Within DFT-r2SCAN, zirconium iridium aluminum boride (Zr₂Ir₅AlB₂) (space group #127) is found to have a bare intraband plasma frequency ħω_p of 4.37 eV, a lowest of the three principal unscreened plasma energies of 1.61 eV, an energy of the lowest plasmon mode of 22.34 eV, a total solar absorptance of an opaque surface of 47 %, a luminous transmittance of a 10 nm thick film of 23 % and a bandwidth of hyperbolic dispersion of 0.64 eV.

Zr6NiSn2 (space group P-62m) was studied in DFT-r2SCAN, where its bare intraband plasma frequency ħω_p equals 3.66 eV, its lowest of the three principal unscreened plasma energies equals 2.09 eV, its energy of the lowest plasmon mode equals 16.23 eV, its total solar absorptance of an opaque surface equals 45 %, its luminous transmittance of a 10 nm thick film equals 28 % and its bandwidth of hyperbolic dispersion equals 0.00 eV.

the Gd-Ir-Cu compound GdIrCu (space group #74) was studied in DFT-r2SCAN, where its bare intraband plasma frequency ħω_p equals 3.62 eV, its lowest of the three principal unscreened plasma energies equals 3.45 eV, its energy of the lowest plasmon mode equals 13.47 eV, its total solar absorptance of an opaque surface equals 41 %, its luminous transmittance of a 10 nm thick film equals 19 % and its bandwidth of hyperbolic dispersion equals 0.00 eV.

Within DFT-r2SCAN, the Y-Mg-Ag compound Y₃MgAg₂ (space group #123) is found to have a bare intraband plasma frequency ħω_p of 3.84 eV, a lowest of the three principal unscreened plasma energies of 3.57 eV, an energy of the lowest plasmon mode of 11.22 eV, a −ε1/ε2 at 633 nm of 0.29, a total solar absorptance of an opaque surface of 41 % and a luminous transmittance of a 10 nm thick film of 39 %.

Within DFT-r2SCAN, the Sc-Ir-Cu-In compound ScIrCuIn (space group #216) is found to have a bare intraband plasma frequency ħω_p of 5.56 eV, an energy of the lowest plasmon mode of 13.16 eV, a −ε1/ε2 at 633 nm of 0.01, a total solar absorptance of an opaque surface of 42 %, a luminous transmittance of a 10 nm thick film of 35 % and an average imaginary part of the interband relative permittivity (800–2500 nm) of 23.

calcium cerium phosphide (CaCe₃P₄) (space group #65) was studied in DFT-r2SCAN, where its bare intraband plasma frequency ħω_p equals 0.68 eV, its lowest of the three principal unscreened plasma energies equals 0.58 eV, its energy of the lowest plasmon mode equals 10.96 eV, its total solar absorptance of an opaque surface equals 62 %, its luminous transmittance of a 10 nm thick film equals 35 % and its bandwidth of hyperbolic dispersion equals 0.00 eV.

Within DFT-r2SCAN, the Ba-Ag-Sn compound BaAgSn₃ (space group #107) is found to have a bare intraband plasma frequency ħω_p of 4.61 eV, a lowest of the three principal unscreened plasma energies of 2.00 eV, an energy of the lowest plasmon mode of 10.99 eV, a −ε1/ε2 at 633 nm of 0.01, a total solar absorptance of an opaque surface of 39 % and a luminous transmittance of a 10 nm thick film of 23 %.

Within DFT-r2SCAN, lanthanum magnesium platinum phosphide (La₂MgPt₃P₄) (space group #115) is found to have a bare intraband plasma frequency ħω_p of 2.51 eV, a lowest of the three principal unscreened plasma energies of 1.93 eV, an energy of the lowest plasmon mode of 16.70 eV, a total solar absorptance of an opaque surface of 52 %, a luminous transmittance of a 10 nm thick film of 32 % and a bandwidth of hyperbolic dispersion of 0.00 eV.

Hf4PdGa (space group I422) was studied in DFT-r2SCAN, where its bare intraband plasma frequency ħω_p equals 3.04 eV, its lowest of the three principal unscreened plasma energies equals 2.15 eV, its energy of the lowest plasmon mode equals 16.14 eV, its −ε1/ε2 at 633 nm equals 0.51, its total solar absorptance of an opaque surface equals 37 % and its luminous transmittance of a 10 nm thick film equals 31 %.

Ba6As3O2 (space group I4/mmm) was studied in r2SCAN+rVV10, where its bare intraband plasma frequency ħω_p equals 1.49 eV, its lowest of the three principal unscreened plasma energies equals 0.48 eV, its energy of the lowest plasmon mode equals 0.92 eV, its photon-energy span of the clear window above the plasmon equals 0.95 eV, its total solar absorptance of an opaque surface equals 76 % and its luminous transmittance of a 10 nm thick film equals 74 %.

Within DFT-r2SCAN, Pt₂La₂GeAs (space group #187) is found to have a bare intraband plasma frequency ħω_p of 3.20 eV, a lowest of the three principal unscreened plasma energies of 1.98 eV, an energy of the lowest plasmon mode of 13.19 eV, a −ε1/ε2 at 633 nm of 0.06, a total solar absorptance of an opaque surface of 51 % and a luminous transmittance of a 10 nm thick film of 46 %.

the Ag-Au-Zn compound Ag₂Au₃Zn₆ (space group #65) was studied in DFT-r2SCAN, where its bare intraband plasma frequency ħω_p equals 6.90 eV, its lowest of the three principal unscreened plasma energies equals 6.48 eV, its energy of the lowest plasmon mode equals 10.10 eV, its −ε1/ε2 at 633 nm equals 0.92, its total solar absorptance of an opaque surface equals 23 % and its luminous transmittance of a 10 nm thick film equals 22 %.

Nb4C2SbS (space group P-6m2) was studied in DFT-r2SCAN, where its bare intraband plasma frequency ħω_p equals 4.60 eV, its lowest of the three principal unscreened plasma energies equals 3.81 eV, its energy of the lowest plasmon mode equals 21.37 eV, its −ε1/ε2 at 633 nm equals 0.42, its total solar absorptance of an opaque surface equals 37 % and its luminous transmittance of a 10 nm thick film equals 26 %.

Within DFT-r2SCAN, Nb6Mo2Ga (space group P-3m1) is found to have a bare intraband plasma frequency ħω_p of 3.59 eV, a lowest of the three principal unscreened plasma energies of 3.50 eV, an energy of the lowest plasmon mode of 21.31 eV, a −ε1/ε2 at 633 nm of 0.23, a total solar absorptance of an opaque surface of 34 % and a luminous transmittance of a 10 nm thick film of 17 %.

TaCuZn2 (space group P4mm) was studied in DFT-r2SCAN, where its bare intraband plasma frequency ħω_p equals 6.21 eV, its lowest of the three principal unscreened plasma energies equals 5.14 eV, its energy of the lowest plasmon mode equals 16.04 eV, its total solar absorptance of an opaque surface equals 40 %, its luminous transmittance of a 10 nm thick film equals 28 % and its bandwidth of hyperbolic dispersion equals 0.00 eV.

the Ta-Nb-Mn compound Ta₂NbMn₃ (space group #123) was studied in DFT-r2SCAN, where its bare intraband plasma frequency ħω_p equals 4.69 eV, its lowest of the three principal unscreened plasma energies equals 4.58 eV, its energy of the lowest plasmon mode equals 22.23 eV, its total solar absorptance of an opaque surface equals 43 %, its luminous transmittance of a 10 nm thick film equals 9 % and its bandwidth of hyperbolic dispersion equals 0.00 eV.

the Ag-Au-Zn compound Ag₃Au₃Zn₁₀ (space group #189) was studied in DFT-r2SCAN, where its bare intraband plasma frequency ħω_p equals 5.43 eV, its lowest of the three principal unscreened plasma energies equals 5.04 eV, its energy of the lowest plasmon mode equals 10.66 eV, its −ε1/ε2 at 633 nm equals 1.2, its total solar absorptance of an opaque surface equals 21 % and its luminous transmittance of a 10 nm thick film equals 16 %.

the Sm-Ru compound SmRu₂ (space group #194) was studied in DFT-r2SCAN, where its bare intraband plasma frequency ħω_p equals 3.69 eV, its energy of the lowest plasmon mode equals 10.37 eV, its −ε1/ε2 at 633 nm equals 0.17, its total solar absorptance of an opaque surface equals 34 %, its luminous transmittance of a 10 nm thick film equals 14 % and its bandwidth of hyperbolic dispersion equals 0.00 eV.

Within r2SCAN+rVV10, barium silver sulfide (BaAg₃S₃) (space group #176) is found to have a bare intraband plasma frequency ħω_p of 2.10 eV, a lowest of the three principal unscreened plasma energies of 1.10 eV, an energy of the lowest plasmon mode of 1.71 eV, a photon-energy span of the clear window above the plasmon of 1.61 eV, a total solar absorptance of an opaque surface of 73 % and a luminous transmittance of a 10 nm thick film of 93 %.

Within DFT-r2SCAN, the Au-Ga compound AuGa (space group #63) is found to have a bare intraband plasma frequency ħω_p of 6.82 eV, a lowest of the three principal unscreened plasma energies of 5.99 eV, an energy of the lowest plasmon mode of 11.69 eV, a −ε1/ε2 at 633 nm of 0.26, a total solar absorptance of an opaque surface of 33 % and a luminous transmittance of a 10 nm thick film of 21 %.

Within DFT-r2SCAN, the Ca-La-Mg compound Ca₂LaMg (space group #99) is found to have a bare intraband plasma frequency ħω_p of 2.24 eV, a lowest of the three principal unscreened plasma energies of 1.29 eV, an energy of the lowest plasmon mode of 9.58 eV, a −ε1/ε2 at 633 nm of 0.87, a total solar absorptance of an opaque surface of 37 % and a luminous transmittance of a 10 nm thick film of 41 %.

Within DFT-r2SCAN, the Rh-Ir-Ga compound Rh₃IrGa₄ (space group #123) is found to have a bare intraband plasma frequency ħω_p of 5.06 eV, an energy of the lowest plasmon mode of 19.61 eV, a total solar absorptance of an opaque surface of 47 %, a luminous transmittance of a 10 nm thick film of 27 %, a bandwidth of hyperbolic dispersion of 0.00 eV and an average imaginary part of the interband relative permittivity (800–2500 nm) of 20.

Within DFT-r2SCAN, the La-Pt-Zn compound LaPtZn₃ (space group #63) is found to have a bare intraband plasma frequency ħω_p of 3.70 eV, a lowest of the three principal unscreened plasma energies of 2.72 eV, an energy of the lowest plasmon mode of 11.66 eV, a −ε1/ε2 at 633 nm of 0.48, a total solar absorptance of an opaque surface of 35 % and a luminous transmittance of a 10 nm thick film of 28 %.

the Ba-Pd-Cu compound Ba₂Pd₅Cu₅ (space group #47) was studied in DFT-r2SCAN, where its bare intraband plasma frequency ħω_p equals 4.21 eV, its lowest of the three principal unscreened plasma energies equals 3.95 eV, its −ε1/ε2 at 633 nm equals 0.03, its total solar absorptance of an opaque surface equals 46 %, its luminous transmittance of a 10 nm thick film equals 29 % and its bandwidth of hyperbolic dispersion equals 0.00 eV.

yttrium nickel oxide (YNiO₃) (space group #167) was studied in r2SCAN+U, where its bare intraband plasma frequency ħω_p equals 2.82 eV, its lowest of the three principal unscreened plasma energies equals 2.77 eV, its total solar absorptance of an opaque surface equals 71 %, its luminous transmittance of a 10 nm thick film equals 70 %, its bandwidth of hyperbolic dispersion equals 0.00 eV and its average imaginary part of the interband relative permittivity (800–2500 nm) equals 5.4.

Within DFT-r2SCAN, the Sc-Rh-Ag-Au compound ScRhAgAu (space group #47) is found to have a bare intraband plasma frequency ħω_p of 3.22 eV, a lowest of the three principal unscreened plasma energies of 2.99 eV, an energy of the lowest plasmon mode of 9.93 eV, a total solar absorptance of an opaque surface of 40 %, a luminous transmittance of a 10 nm thick film of 12 % and a bandwidth of hyperbolic dispersion of 0.00 eV.

Within DFT-r2SCAN, Ca3AgIn2 (space group Cmmm) is found to have a bare intraband plasma frequency ħω_p of 5.47 eV, a lowest of the three principal unscreened plasma energies of 5.14 eV, an energy of the lowest plasmon mode of 10.56 eV, a −ε1/ε2 at 633 nm of 0.69, a total solar absorptance of an opaque surface of 33 % and a luminous transmittance of a 10 nm thick film of 41 %.

the Sr-In-Al compound SrInAl (space group #62) was studied in DFT-r2SCAN, where its bare intraband plasma frequency ħω_p equals 2.58 eV, its lowest of the three principal unscreened plasma energies equals 2.09 eV, its energy of the lowest plasmon mode equals 11.47 eV, its total solar absorptance of an opaque surface equals 43 %, its luminous transmittance of a 10 nm thick film equals 14 % and its bandwidth of hyperbolic dispersion equals 0.00 eV.

the Ti-Fe-Ru compound Ti₆FeRu₅ (space group #71) was studied in DFT-r2SCAN, where its bare intraband plasma frequency ħω_p equals 4.33 eV, its lowest of the three principal unscreened plasma energies equals 4.15 eV, its energy of the lowest plasmon mode equals 10.78 eV, its total solar absorptance of an opaque surface equals 44 %, its luminous transmittance of a 10 nm thick film equals 10 % and its bandwidth of hyperbolic dispersion equals 0.00 eV.

lanthanum tin selenide (LaSnSe) (space group #139) was studied in r2SCAN+rVV10, where its bare intraband plasma frequency ħω_p equals 4.75 eV, its lowest of the three principal unscreened plasma energies equals 1.29 eV, its energy of the lowest plasmon mode equals 13.80 eV, its total solar absorptance of an opaque surface equals 51 %, its luminous transmittance of a 10 nm thick film equals 51 % and its bandwidth of hyperbolic dispersion equals 0.59 eV.

Within DFT-r2SCAN, the Sr-Sc-Au compound SrScAu₂ (space group #225) is found to have a bare intraband plasma frequency ħω_p of 5.84 eV, an energy of the lowest plasmon mode of 8.74 eV, a −ε1/ε2 at 633 nm of 0.40, a total solar absorptance of an opaque surface of 38 %, a luminous transmittance of a 10 nm thick film of 42 % and an average imaginary part of the interband relative permittivity (800–2500 nm) of 13.

Bi3Sb (space group Pmm2) was studied in r2SCAN+rVV10, where its bare intraband plasma frequency ħω_p equals 2.22 eV, its lowest of the three principal unscreened plasma energies equals 1.10 eV, its energy of the lowest plasmon mode equals 5.14 eV, its −ε1/ε2 at 633 nm equals 0.41, its total solar absorptance of an opaque surface equals 25 % and its luminous transmittance of a 10 nm thick film equals 11 %.